DFT results

Calculations on free-standing single layer of 1T-HfS2 with one adsorbed chromium atom with r2SCAN+rVV10 (remark: depends on the cell's size; such values missed their lab check) yield a (−/2−) CTL above the VBM of 2.11 eV, a (−/2−) CTL below the CBM of -0.48 eV and a vacuum-referenced (-1/-2) charge transition level of -4.60 eV.

With PBE0-D3(BJ)/SMD//B3LYP-D4, we obtain for the aqueous oxidation of the Si-Si bond of Si(SiH3)(OH)2-SiH3 (a cluster model of silicon) by HOCl (3 further explicit waters, etchant at 1 mol/L, one-step oxidation) (remark: this method missed its lab check; the change with temperature is unreliable; only the oxidant's O transfer was searched, and its Cl transfer may be much faster) a log10 of the reaction rate per bond in 1/s from the Eyring equation at 80 °C with 1 M etchant of 1.2.

Calculations on a pair made of substitutional Sb and an interstitial O atom in Ge (using measured cell parameters, net charge +1) with r2SCAN meta-GGA (remark: such values missed their lab check; one k-point can split like atoms by about 0.3 eV) yield an initial-state shift in Ge 2p core-electron binding energy (ΔCEBE) from its perfect-crystal value, for a single atom 1.7 Å from the defect center of 0.26 eV, an initial-state shift in Ge 2p core-electron binding energy (ΔCEBE) from its perfect-crystal value, for a single atom 2.8 Å from the defect center of 0.47 eV, an initial-state shift in Ge 2p core-electron binding energy (ΔCEBE) from its perfect-crystal value, for a single atom 3.0 Å from the defect center of 0.46 eV, an initial-state shift in Ge 2p core-electron binding energy (ΔCEBE) from its perfect-crystal value, for a single atom 3.2 Å from the defect center of -0.02 eV, an initial-state shift in Ge 2p core-electron binding energy (ΔCEBE) from its perfect-crystal value, for a single atom 3.5 Å from the defect center of 0.11 eV and an initial-state ΔEB(Ge 2p), defective minus perfect crystal, for a single atom 3.6 Å from the defect centre (lower signed value of 2 site types there) of 0.17 eV.

With harmonic transition-state theory on r2SCAN+rVV10//rev-vdW-DF2, we obtain for the reaction Si3H8* → SiH3SiH2SiH2* + H* on Si-terminated TaSi2(10-12) precovered with 3.9 N(CH3)2 per nm² (simulation cell of 1.53 nm² in the surface plane) (remark: the same calculation in rev-vdW-DF2 missed its lab check on clean surfaces' barriers; an adsorbed state may be short-lived; it may split as it lands; the surface itself rearranges; the layer rearranges into a higher form than its reference, and a lower one may exist) a base-10 logarithm of the forward reaction rate constant in s⁻¹ at 200 °C of 7.9, a base-10 logarithm of the forward reaction rate constant in s⁻¹ at 300 °C of 8.2 and a base-10 logarithm of the forward reaction rate constant in s⁻¹ at 400 °C of 8.4.

Calculations on InAs (F-43m) with F on 3.12% of the As sites (5.6×10²⁰ cm⁻³) (periodic array of neutral dopants, at the undoped r2SCAN+rVV10 lattice, site symmetry mm2, no spin-orbit coupling) with r2SCAN meta-GGA (remark: not checked against measurements) yield a calculated doped-minus-undoped band gap difference using the host-like band edges of 0.406 eV.

Calculations on a pair made of Al incorporated on the Si sublattice and Hf incorporated on the Si sublattice in low quartz (SiO2) (charge 0, spin 1/2, about C1 symmetry, nucleus: Si with 4 O at 1.60 to 1.62 Å, 3.48 Å from the atom with the most spin) with PBEsol on HSE06 geometries (remark: HSE06, which gave the structure, may spread the hole too far; the isotropic part lacks core polarization) yield an isotropic part of the ²⁹Si hyperfine tensor of 14.2 MHz and a ²⁹Si anisotropic hyperfine parameter b (with A∥ = a + 2b) of -0.78 MHz.

With B2GP-PLYP-D3(BJ)//ωB97X-D3(BJ), we obtain for gaseous Pd(NH2)(acac) (name: (acetylacetonato)(amido)palladium) (remark: not checked against measurements) an adiabatic ionization energy of 7.55 eV, a vertical electron affinity (VEA) of 1.00 eV and an AEA of 1.51 eV.

With HSE06 hybrid DFT, we obtain for a C dangling bond (backed by three C, a C on a Si site of the top layer) with added S near the interface of SiO2 on the polar faces of 4H-SiC (model 4) (at a depth of 1.1 Å in 4H-SiC, measured from interface 1 between its Si face (0001) and SiO2) (remark: one site in one model; the site was built around H, so may be tight; a lower structure may be missing; its depth differs with its charge; not checked against measurements) a passivation reaction energy (negative if exothermic) exchanging atoms with orthorhombic S8 (Fermi level at mid-gap of 4H-SiC) of 0.87 eV and a passivation reaction energy (negative if exothermic) from H2S, releasing H2 (Fermi level at mid-gap of 4H-SiC) of 1.29 eV.

Calculations on P out-diffusion at the stepped Ru(10-15) surface (1.0 P atoms/nm², from the most stable site 2.15–4.3 Å below the surface to the most stable surface site) with r2SCAN+rVV10 on rescaled rev-vdW-DF2 geometries (remark: not checked against measurements; metastable, as a structure with a displaced host atom lies over 1 eV lower; a lower route may have been missed; not the effective barrier, as the route passes a lower minimum that would trap the atom) yield a saddle-point energy relative to the initial site, ZPE not included of 0.02 eV.

With HSE06 hybrid DFT, we obtain for defect complex of an oxygen vacancy and an added nitrogen atom near the a-Al2O3/a-InGaZn4O7 heterointerface (a-InGaZn4O7 side of interface 1, d = 1.0 Å) (remark: one site in one model; a lower structure may be missing; a nearby site is lower; a lower state of another sort isn't counted; includes a wider rearrangement of the stack; an unsure charge correction; not checked against measurements) a nitrogen binding energy (positive when bound, relative to the free atom) for EF at the top of the valence band of amorphous InGaZn4O7 of 5.33 eV.

Calculations on one triplet O2 molecule in Al3O3N (amorphous) (at one cell's bottleneck, in a ring of 5 Al and 5 O atoms, centred 1.22 Å from the nearest atom of the undisturbed glass, closest contact O to O 1.98 Å, at the transition state) with r2SCAN+rVV10 (remark: a learned potential made the glass; bonds of the glass change; the search can miss sites where the gas takes an electron or reacts; for the intact gas, which may also react with the glass; the gas is partly an ion, which semilocal DFT favours; some of the gas's spin passes to the glass; a lower path may be missing) yield a harmonic vibrational frequency of the guest's highest mode with the glass atoms frozen of 1120 cm^-1, a 2nd highest harmonic frequency from the guest-only partial Hessian of 510 cm^-1, a 3rd highest harmonic vibrational wavenumber of the guest in the rigid glass of 370 cm^-1, a 4th highest harmonic vibrational wavenumber of the guest in the rigid glass of 300 cm^-1 and a 5th highest harmonic vibrational wavenumber of the guest in the rigid glass of 270 cm^-1.

With r2SCAN ΔSCF on r2SCAN+rVV10 geometries, we obtain for a C atom (bonded to 3 H and N; one of 8 alike) of intact adsorbed Hf(NMe2)4 on Si0.5Ge0.5(100) with all dimers as OH–Si–Ge–H, alternating in orientation along the row (adsorbed at an areal density of 0.82/nm²) (remark: not checked against measurements; one random arrangement of the alloy; at best metastable, as a reacted form is lower) a core-level C 1s binding-energy shift relative to C bonded to 3 H and N in gaseous Hf(NMe2)4, a mean over 8 such atoms of -0.50 eV, a C 1s ΔEi, initial-state part, relative to C bonded to 3 H and N in gaseous Hf(NMe2)4, averaged over 8 such atoms of 0.48 eV and a final-state (screening) contribution to the C 1s core-level shift relative to C bonded to 3 H and N in gaseous Hf(NMe2)4, a mean over 8 such atoms of -0.98 eV.

With HISS, we obtain for a pair made of substitutional Au and substitutional S in Si (total magnetic moment 1 μB for q = 0 and 0 μB for q = -1) (remark: such values missed their lab check) a vertical emission energy for radiative electron capture at charge state 0 of 0.09 eV, a vertical excitation energy from the defect level to the CBM, initial charge state -1 of 0.39 eV, a photon energy of vertical emission on hole capture at charge -1, if radiative of 1.03 eV and an E_opt (vertical), hole photoionization to the valence band from charge 0 of 1.33 eV.

Calculations on antipolar orthorhombic Pbca ZrO2 (epitaxially strained to the (101) plane of the polar phase at 0% biaxial strain, in its own lowest-energy orientation) with DFT (PBEsol) (remark: not checked against measurements) yield a smallest pseudocubic lattice constant of 5.051 angstrom, an intermediate pseudocubic lattice parameter of 5.068 angstrom and a longest pseudocubic lattice parameter of 5.242 angstrom.

With transition-state theory on RPBE with r2SCAN+rVV10's prefactor, we obtain for a single Mo adatom on the Al_0.75Ti_0.25 top layer of Al(111) (remark: not checked against measurements; the added element's arrangement is assumed) a hopping rate per path in the easiest direction at 25 °C of 0.74 s⁻¹, a hopping rate per path in the easiest direction at 100 °C of 260 s⁻¹, a hopping rate per path in the easiest direction at 250 °C of 210000 s⁻¹ and a hopping rate per path in the easiest direction at 400 °C of 8.8e+06 s⁻¹.

Calculations on polar orthorhombic (Pca21) HfO2 with Si on 6.25% of the cation sites and Ti on 6.25% of the cation sites (stress-free, one quasi-random Hf28Si2Ti2O64 cell, uniform polarization reversal with oxygen crossing the cation planes, through Pbcm) with HSE06 on r2SCAN+rVV10 geometries (remark: the polar phase is strongly distorted) yield a calculated energy band gap (at the transition state) of 4.82 eV.

With HISS, we obtain for the Mg_Ga centre near the interface of Al2O3-capped GaN(0001) (Ga-face GaN(0001)/Al2O3, interface no. 1, 3.5 Å on the GaN side) (remark: one site in one model; a metastable level in HSE06; involves a charge at which the stack's own anions bond to each other; the same calculation in HSE06 missed its lab check) an E(+1/0) − EV, with EV of GaN of 1.00 eV.

Calculations on a pair made of W incorporated on the Hf sublattice and a vacant Zr site in Hf1 O4 Zr1 in Pc, no. 7 (polar orthorhombic phase, alternating Hf/Zr (001) layers, charge state -1, S = 1/2, approximately C1 symmetry) with PBEsol on HSE06 geometries (remark: this charge is never the stable one) yield a spin population summed over all Hf atoms of 0.00 electrons, a spin population summed over all O atoms of 1.01 electrons, a spin population summed over all W atoms of 0.00 electrons and a spin population summed over all Zr atoms of -0.01 electrons.

Calculations on an O atom (bonded to 2 In and 2 Zn at 1.96 to 2.24 Å) in amorphous In-Zn mixed oxide with a molar In-to-Zn ratio of 1:2 (melt-quench model no. 3, without defects) with r2SCAN with semicore states (remark: such values missed their lab check; a learned potential made the glass) yield a nuclear quadrupole coupling constant C_Q of ¹⁷O of 2.73 MHz.

Calculations on the etch step (*N)2(*NH)SiCl + HF(g) → (*N)2SiClF···*NH2 (HF adding across the Si-N back bond (to *NH)) on β-Si3N4(0001) with surface group densities of 6.0 nm⁻² for NH2 and 6.0 nm⁻² for NH (periodic slab with a lateral area of 1.50 nm²) with rev-vdW-DF2//r2SCAN+rVV10 (remark: not checked against measurements) yield a ΔE_ads prior to reaction (< 0 when bound) of -0.77 eV.

With HSE06 on r2SCAN geometries, we obtain for a Ga atom (neighbours O at 1.83, 1.83, 1.89 and 1.90 Å; nearest metal Ga at 3.15 Å; 4.43 Å from the defect) at an O vacancy holding one H (charge 0; as H on metal; the missing O was bonded to 2 Ga and 1 Zn; nearest metals Ga at 1.8 Å, Ga at 1.8 Å, Zn at 1.9 Å, Zn at 3.3 Å and Zn at 3.4 Å) in amorphous Ga-Zn mixed oxide with a molar Ga-to-Zn ratio of 1:5 (remark: a learned potential made the glass; it may ionize in a larger cell; this form is never the stable one in HSE06) a s-projected atomic spin population (PAW sphere) of 0.002 electrons, a p component of the local spin magnetization in the PAW sphere of 0.001 electrons and a d-orbital spin population in the atom's PAW sphere of 0.000 electrons.

Calculations on a bilayer of α-In2Se3-type In2S3 (fourfold side down) on α-In2Se3-type In2S3 (fourfold side up) in AcBbA AbBcA stacking (εxx = εyy = +2%, atomic planes listed from the bottom, A/B/C for anions and a/b/c for cations) with HSE06-D3(BJ) on r2SCAN+rVV10 geometries (remark: not checked against measurements; a layer's own planes slip at some shifts, so it may keep its form only by symmetry; sensitive to the layer spacing, which this method didn't relax) yield a relative energy (AcBbA BcCaB stacking taken as zero) of 144.11 meV per unit cell.

Calculations on Ga_In with added H near the a-HfO2/a-In2O3 interface (a-In2O3 side of interface 1, d = 3.1 Å) with r2SCAN meta-GGA (remark: one site in one model; a metastable level in HSE06; the glass itself may hold the carrier; involves a charge at which the stack's own anions bond to each other; the same calculation in HSE06 missed its lab check) yield an ε(+3/+2) − E_VBM, a-In2O3 of 1.08 eV.

With rev-vdW-DF2, we obtain for the reaction Rh(EtCp)(chd)* → Rh(cyclo[CH2CHCHCHCHCH])(EtCp)* + H* on Rh(211) (chd: 1,3-cyclohexadiene) (remark: this method missed its lab check; an adsorbate's ring lies on the surface, and has nearly left its metal; further bonds break past the saddle) an Ea from the adsorbed reactant of 0.55 eV.

Calculations on the reaction HCN* → CN* + H* on Al/Ru-terminated RuAl(110) with harmonic transition-state theory on RPBE//rev-vdW-DF2 yield a base-10 logarithm of the forward reaction rate constant in s⁻¹ at 200 °C of 5.5, a base-10 logarithm of the forward reaction rate constant in s⁻¹ at 300 °C of 7.0, a base-10 logarithm of the forward reaction rate constant in s⁻¹ at 400 °C of 8.0, a 300 °C reverse rate constant per site at unit coverages, log10(k/s⁻¹) of 6.6 and a log₁₀ of the surface reaction probability per collision from the gas phase at 300 °C of 0.0.

Calculations on Zn solute at the Σ9 (114)[1-10] STGB in bcc W (sitting substitutionally on W positions, solute excess counted as 1.17 solute atoms per nm²) with PBEsol+SOC + Landauer transport (remark: the same calculation in r2SCAN missed its lab check on pure metals' clean boundaries; may not be converged) yield an impurity-induced excess boundary resistance (resistance × area) of -0.050 fΩ m², an area-normalized resistance of 1.55 fΩ m², a mean electron reflection probability of 55.6 % and a G/A (Landauer) of 0.3587 ×10¹⁵ S/m².

Calculations on an F atom (bonded to B; F-B 1.38 Å; one of 2 alike) of intact adsorbed BF3 on bare, unpassivated (110) GaAs (adsorbed at an areal density of 0.74/nm²) with r2SCAN ΔSCF on r2SCAN+rVV10 geometries (remark: not checked against measurements) yield a F 1s binding energy minus that of F bonded to B in gaseous BF3 of -3.88 eV, an initial-state contribution to the F 1s core-level shift relative to F bonded to B in gas-phase BF3 of -0.94 eV and a final-state effect on the F 1s core-electron binding energy shift from F bonded to B in gaseous BF3 of -2.94 eV.

With r2SCAN with HSE06 band edges, we obtain for Be incorporated on the Al sublattice in Al3 N4 Y1 in Cm, no. 8 (alloy with ordered site occupancy, 2a crystallographic site with 4 adjacent nitrogen atoms, 1.92 Å away on average) (remark: the host's gap may be too narrow; this method missed its lab check) a (0/−) CTL above the VBM of 1.25 eV and a (0/−) CTL below the CBM of 2.46 eV.

Calculations on SiH3 on (CH3)3CN/Mo(321) at a precoverage of 3.0 (CH3)3CN/nm² (simulation cell of 1.67 nm² in the surface plane) with RPBE//rev-vdW-DF2 (remark: the same calculation in rev-vdW-DF2 missed its lab check on clean surfaces; the layer has a lower arrangement that the search missed; the search may have missed a lower arrangement of the layer; the clean surface's cell may differ in width) yield a change in E_ads with respect to the pristine surface (positive = less strongly bound) of 0.17 eV.

Calculations on a bilayer of ZrSSe (S-Zr-Se from the bottom) sliding from AbC AbC to AbC BcA stacking (sites lettered from the bottom, anions in capitals) with r2SCAN+rVV10 (remark: not checked against measurements) yield a magnitude of the electrostatic potential drop across a lone ZrSSe layer on this lattice of 0.072 V, a change in the electrostatic potential step (top vacuum minus bottom vacuum) of -51.4 mV, a 2D switchable OOP polarization (half the absolute change in dipole moment per area) of 0.227 pC/m, an interlayer binding energy per unit area in AbC AbC stacking of 17.25 meV/Å^2, a ΔE_slide out of AbC AbC stacking of 27.52 meV per unit cell and an areal sliding energy barrier out of AbC AbC stacking of 2.280 meV/Å^2.

With rev-vdW-DF2, we obtain for the reaction Si3H8* → SiH3SiH2* + SiH3* on Ru/Si-terminated CsCl-type RuSi(110) precovered with 7.2 Cl per nm² (simulation cell of 0.97 nm² in the surface plane) (remark: this method missed its lab check on clean surfaces' barriers; the surface itself rearranges; an adsorbate has partly split; the layer rearranges into a higher form than its reference, and a lower one may exist; only an estimate, as no saddle converged) a reverse activation barrier from the separately adsorbed products of 0.69 eV.

With r2SCAN meta-GGA, we obtain for an O atom (bonded to 2 In and 2 Ga; 3.60 Å from the defect) at an O vacancy with one H 2.2 Å away (charge -1; as H on metal; the missing O was bonded to 2 In and 1 Zn; the metals nearest to the vacant site are In at 1.6 Å, Zn at 1.7 Å, In at 2.4 Å, Ga at 3.3 Å and In at 3.5 Å) in amorphous In-Ga-Zn-O (In:Ga:Zn = 3:1:1) (remark: such values missed their lab check; a learned potential made the glass; it may ionize in a larger cell; metals trap two of the electrons, and in HSE06 such forms are almost never as stable as charge +1; the sign means little, as η is near 1) a nuclear quadrupole coupling constant C_Q of ¹⁷O of 1.65 MHz and an electric-field-gradient (EFG) asymmetry η of 0.91.